Computed values

## W4Se5Te3 (Pm), neutral W-on-Se antisite defect (W_Se) (site 2 of 5), calculated in a cell of 24 atoms
rVV10 results
remark: doubtful
total spin magnetic moment of the cell: 0.408 μ_B
maximum site-projected spin moment: 0.107 μ_B

## SrAs2O6 (P-31m), Sn atom occupying an As lattice site (Sn_As), 1 of 6 replaced
RPBE results
total spin magnetic moment of the cell: 1 μ_B
maximum site-projected spin moment: 0.048 μ_B

## W3MoS4Te4 (P3m1), neutral S-on-W antisite defect (S_W) (site 2 of 3), calculated in a cell of 36 atoms
LDA results
remark: doubtful
total spin magnetic moment of the cell: 0.001 μ_B

## Ti2CO2 (I-4m2), As atom occupying a C lattice site (As_C), 1 of 5 replaced
r²SCAN+rVV10 results
remark: doubtful: the moment doesn't fit the electron count, so bands are partly filled on this k-mesh
total spin magnetic moment of the cell: 0.852 μ_B
maximum site-projected spin moment: 0.082 μ_B

## Ta3NbO10 (Amm2), neutral Ta vacancy (site 1 of 3), 28-atom cell
RPBE results
total spin magnetic moment of the cell: 5 μ_B
maximum site-projected spin moment: 0.957 μ_B

## titanium cobalt antimonide (R3m), Fe atom occupying a Co lattice site (Fe_Co), doped with 25% iron, biaxially strained by -2% in the ordered crystal's own (111) plane
PBE results
remark: doubtful: the moment doesn't fit the electron count, so bands are partly filled on this k-mesh
total spin magnetic moment of the cell: 0.609 μ_B
maximum site-projected spin moment: 0.539 μ_B

## Al2PCl2Br (P2/m), Ti atom occupying an Al lattice site (Ti_Al) (next to 2 Br, 1 Cl and 1 P), 1 of 8 replaced
PBEsol results
total spin magnetic moment of the cell: 0.997 μ_B
maximum site-projected spin moment: 0.820 μ_B

## ZnN2O6 (Pa-3), Al atom occupying a Zn lattice site (Al_Zn), 1 of 4 replaced
PBEsol results
total spin magnetic moment of the cell: 1 μ_B
maximum site-projected spin moment: 0.071 μ_B

## Cd3Mn2Te5 (Cm), Bi atom occupying a Te lattice site (Bi_Te) (site 3 of 5), 1 of 15 replaced
PBE results
total spin magnetic moment of the cell: 29 μ_B
maximum site-projected spin moment: 4.322 μ_B

## YLuTa2O8 (P2), neutral Li interstitial defect (Li_i), calculated in a cell of 24 atoms
r2SCAN results
total spin magnetic moment of the cell: 1 μ_B
maximum site-projected spin moment: 0.476 μ_B

## TiSiC2 (Cm), N substituting for C (site 8 of 8), 1 in 24
LDA results
total spin magnetic moment of the cell: 1 μ_B
maximum site-projected spin moment: 0.157 μ_B

## BaTiTe2H2 (Pmm2), neutral vacancy on the H sublattice (V_H) (1-fold site), +0.75% biaxial epitaxial strain on (100) (ordered-phase indexing), 24-atom simulation cell
PBE results
total spin magnetic moment of the cell: 1.001 μ_B
maximum site-projected spin moment: 0.637 μ_B